Simulation summary

Formula	Space group	Functional	Result	expt.
YSiCl	P3̄m1, trigonal	r2SCAN+rVV10	mass per unit volume 3.71 g cm⁻³; E_hull (compound itself excluded from the hull) 48 meV atom⁻¹; cohesive energy per atom 5.08 eV per atom; density of states at the Fermi energy 0.17 per eV per atom	-
LiSrH2I	Cmcm	r2SCAN meta-GGA	mass per unit volume 3.52 g cm⁻³; E_hull (compound itself excluded from the hull) 47 meV atom⁻¹; cohesive energy per atom 2.82 eV per atom	-
Sr₂Cu₃O₅	Cmmm, orthorhombic	rev-vdW-DF2	mass per unit volume 5.58 g cm⁻³; E_hull (compound itself excluded from the hull) 13 meV atom⁻¹; density of states at the Fermi energy 0.38 per eV per atom	-
RbHg₂AsBr₂	P4̄m2, tetragonal	r2SCAN+rVV10	mass per unit volume 6.04 g cm⁻³; E_hull (compound itself excluded from the hull) 82 meV atom⁻¹; cohesive energy per atom 2.15 eV per atom	-
MgZrN₂	R3̄m, rhombohedral	r2SCAN meta-GGA	mass per unit volume 5.20 g cm⁻³; E_hull (compound itself excluded from the hull) 11 meV atom⁻¹; cohesive energy per atom 5.84 eV per atom	-
B2 rubidium iodide	-	r2SCAN+rVV10	mass per unit volume 4.23 g cm⁻³; E_hull (compound itself excluded from the hull) -281 meV atom⁻¹; cohesive energy per atom 2.85 eV per atom	RbI (Fm-3m): cohesive energy = 2.7 eV per atom; RbI (NaCl type, Fm-3m): density = 3.55 g/cm³
Ca₂Pd₂H₅	P4/mmm, tetragonal	r2SCAN+rVV10	mass per unit volume 5.00 g cm⁻³; E_hull (compound itself excluded from the hull) 3 meV atom⁻¹; cohesive energy per atom 3.38 eV per atom; density of states at the Fermi energy 0.15 per eV per atom	-
NaLiTa₂O₆	P4₂/nmc, tetragonal	r2SCAN meta-GGA	mass per unit volume 7.36 g cm⁻³; E_hull (compound itself excluded from the hull) 10 meV atom⁻¹; cohesive energy per atom 6.47 eV per atom	-